We ran r2SCAN+rVV10 on the reaction H2Se(g) → SeH* + H* (dissociative adsorption; SeH goes to the Ga atom and H to the Sb atom) at two bonded surface atoms (bare Ga and bare Sb) on clean GaSb (110) facet (1.58 nm² cell) and found that its TS distance between the Se and Ga atoms that become bonded is 2.51 Å, its TS distance between the H and Sb atoms that become bonded is 1.89 Å, its TS bond length of the Se–H bond that is cleaved is 2.02 Å and its lower bound on the size of the imaginary frequency along the reaction coordinate at the TS is 708 cm⁻¹.